At the HSE level, tetragonal YTiAl (P4/nmm) (with the lattice vectors of YHfAl) shows a near-Fermi-level density of states (DOS, window half-width ≈ 0.2 eV) of 0.705 states/eV per atom.
At the r²SCAN level, Ta3NbNi2 (Fmm2) shows a near-Fermi-level density of states (DOS, window half-width ≈ 0.2 eV) of 0.925 states/eV per atom.
At the MS-B86bl level, tetragonal ZrGa2Si (P4/mmm) shows a near-Fermi-level density of states (DOS, window half-width ≈ 0.2 eV) of 0.504 states/eV per atom.
According to vdW-DF-cx, Sr2Ir2AlSi (P4mm) (-4.5% biaxial strain in the (001) plane) (remark: doubtful: it relaxed to a cell whose proportions differ from the given one's by over 8%) has a near-Fermi-level density of states (DOS, window half-width ≈ 0.2 eV) of 0.672 states/eV per atom, an E_strain of 55.43 meV atom⁻¹ and an average in-plane stress (tensile positive) of -8.206 GPa.
At the PBEsol+D3(BJ) level, orthorhombic MgCd5Te6 (C222) shows a volume per atom of 33.4 Å3/atom.
At the Stillinger-Weber (force field) level, rhombohedral Cd3Zn2STe4 (R3m) shows a bulk modulus K of 50 GPa.
At the GGA-PBEsol level, tetragonal Ir5InAl4 (P4/mmm) shows a volume per atom of 14.0 Å3/atom.
At the HSE level, monoclinic MgPb3Sn2Te6 (C2/m) shows a calculated direct band gap of 0.934 eV and a harmonic average of the effective mass of holes over crystal directions of 0.130 m_0.
According to GGA-PBEsol, tetragonal SiGe7 (P-4m2) (under 4 GPa) has a calculated direct band gap of 0.449 eV.
According to r²SCAN, monoclinic Ba2MgCdZn2Se6 (C2/m) (+1.6% (010) biaxial strain, out-of-plane dimension fixed) has a lowest ω_opt(Γ) (< 0 if imaginary) of 37.74 cm^-1, an orientationally averaged electronic relative permittivity εr,∞ of 5.904 and a static refractive index n(0) averaged over directions of 2.430.
At the HSE level, monoclinic Sr2Pb4Te5S (C2/m) shows a density of 6.781 g/cm^3, an average nearest-neighbor distance of 3.149 Å, an a of 7.932 Å, a unit cell dimension b of 13.81 Å, a c-axis lattice parameter of 7.929 Å and a β angle of the conventional unit cell of 109.3 °.
At the r2SCAN-L level, cubic CdY3C (Pm-3m) shows a formation enthalpy of -0.42 eV/atom.